First-principles data

rev-vdW-DF2 gives Mo-substituted Pt(111) (one host atom replaced in the top layer) a height of Mo above the clean surface's top atoms of -0.18 Å, a displacement of Mo from the lattice site of 0.18 Å, a distance from Mo to the nearest Pt of 2.63 Å, a Bader charge of Mo of 1.16 e and a largest displacement of a host atom of 0.07 Å. rev-vdW-DF2 gives Mo-substituted Rh(110) (one host atom replaced in the top layer) a height of Mo above the clean surface's top atoms of -0.08 Å, a displacement of Mo from the lattice site of 0.08 Å, a distance from Mo to the nearest Rh of 2.50 Å, a Bader charge of Mo of 0.83 e and a largest displacement of a host atom of 0.06 Å. rev-vdW-DF2 gives Mo in place of one Si atom in the top plane of the Si-terminated C49-TiSi2(021) surface (axes a < c < b) (remark: the real surface would probably be partly covered by its own adatoms; metastable, as the impurity lies lower away from the site) a height of Mo above the clean surface's top atoms of 0.11 Å, a displacement of Mo from the lattice site of 0.28 Å, a distance from Mo to the nearest Si of 2.45 Å, a distance from Mo to the nearest Ti of 2.62 Å, a Bader charge of Mo of -0.33 e and a largest displacement of a host atom of 0.18 Å. rev-vdW-DF2 predicts that one Mo-for-Al substitution 1.1 Å deep in Al3Ta(110) with Al termination has a height of Mo above the clean surface's top atoms of -1.24 Å, a displacement of Mo from the lattice site of 0.19 Å, a distance from Mo to the nearest Al of 2.73 Å, a distance from Mo to the nearest Ta of 2.78 Å, a Bader charge of Mo of -0.79 e and a largest displacement of a host atom of 0.11 Å. rev-vdW-DF2 gives Mo substituting for one Si atom in the outermost atomic layer of Si-terminated NiSi2(111) (Mo moves off-site on relaxation) a height of Mo above the clean surface's top atoms of -2.25 Å, a displacement of Mo from the lattice site of 2.25 Å, a distance from Mo to the nearest Si of 2.46 Å, a distance from Mo to the nearest Ni of 2.76 Å, a Bader charge of Mo of 0.17 e and a largest displacement of a host atom of 0.26 Å. rev-vdW-DF2 gives Mo in place of one Ru atom 4.3 Å below the Al-terminated RuAl(100) surface a height of Mo above the clean surface's top atoms of -4.49 Å, a displacement of Mo from the lattice site of 0.18 Å, a distance from Mo to the nearest Ru of 2.53 Å, a distance from Mo to the nearest Al of 2.66 Å, a Bader charge of Mo of -0.26 e and a largest displacement of a host atom of 0.27 Å. rev-vdW-DF2 gives Si-terminated tetragonal WSi2(112) with Mo substituted for one first-layer Si atom a height of Mo above the clean surface's top atoms of 0.06 Å, a displacement of Mo from the lattice site of 0.07 Å, a distance from Mo to the nearest Si of 2.57 Å, a distance from Mo to the nearest W of 2.60 Å, a Bader charge of Mo of 0.30 e and a largest displacement of a host atom of 0.15 Å. rev-vdW-DF2 gives Mo in place of one Ir atom in the top plane of the stepped Ir(211) surface a height of Mo above the clean surface's top atoms of 0.01 Å, a displacement of Mo from the lattice site of 0.05 Å, a distance from Mo to the nearest Ir of 2.59 Å, a Bader charge of Mo of 0.91 e and a largest displacement of a host atom of 0.05 Å. rev-vdW-DF2 gives one Mo-for-Si substitution 0.4 Å deep in TaSi2(10-12) with Si termination a height of Mo above the clean surface's top atoms of -0.15 Å, a displacement of Mo from the lattice site of 0.31 Å, a distance from Mo to the nearest Si of 2.55 Å, a distance from Mo to the nearest Ta of 2.64 Å, a Bader charge of Mo of -0.08 e and a largest displacement of a host atom of 0.39 Å. rev-vdW-DF2 predicts that Mo_Pt in PtSi(011) (Si-terminated, site depth 4.0 Å) (axes chosen so that b < a < c) has a height of Mo above the clean surface's top atoms of -3.84 Å, a displacement of Mo from the lattice site of 0.19 Å, a distance from Mo to the nearest Si of 2.43 Å, a distance from Mo to the nearest Pt of 2.90 Å, a Bader charge of Mo of 0.25 e and a largest displacement of a host atom of 0.18 Å. rev-vdW-DF2 predicts that molybdenum substituted for one silicon atom 1.4 Å beneath the silicon-terminated (011) surface of RhSi with the MnP-type structure (axes chosen so that b < a < c) (remark: a whole plane shifted sideways, so it may depend on the slab's size) has a height of Mo above the clean surface's top atoms of -1.44 Å, a displacement of Mo from the lattice site of 0.41 Å, a distance from Mo to the nearest Rh of 2.45 Å, a distance from Mo to the nearest Si of 2.66 Å, a Bader charge of Mo of 0.89 e and a largest displacement of a host atom of 0.50 Å. rev-vdW-DF2 predicts that Mo-substituted Cu(110) (one host atom replaced in the top layer) (remark: magnetic, but relaxed without spin) has a height of Mo above the clean surface's top atoms of 0.10 Å, a displacement of Mo from the lattice site of 0.10 Å, a distance from Mo to the nearest Cu of 2.54 Å, a Bader charge of Mo of 0.40 e and a largest displacement of a host atom of 0.03 Å. rev-vdW-DF2 predicts that Mo substituting for one Si atom in the outermost atomic layer of Si-terminated CoSi2(111) (Mo moves off-site on relaxation) has a height of Mo above the clean surface's top atoms of -2.08 Å, a displacement of Mo from the lattice site of 2.08 Å, a distance from Mo to the nearest Si of 2.45 Å, a distance from Mo to the nearest Co of 2.62 Å, a Bader charge of Mo of 0.27 e and a largest displacement of a host atom of 0.28 Å. rev-vdW-DF2 gives one Mo atom filling a monovacancy 2.2 Å beneath the Ta(110) surface a height of Mo above the clean surface's top atoms of -2.27 Å, a displacement of Mo from the lattice site of 0.02 Å, a distance from Mo to the nearest Ta of 2.71 Å, a Bader charge of Mo of -0.48 e and a largest displacement of a host atom of 0.10 Å. rev-vdW-DF2 gives one Mo atom filling a monovacancy 2.2 Å beneath the Nb(110) surface a height of Mo above the clean surface's top atoms of -2.26 Å, a displacement of Mo from the lattice site of 0.02 Å, a distance from Mo to the nearest Nb of 2.72 Å, a Bader charge of Mo of -0.51 e and a largest displacement of a host atom of 0.08 Å.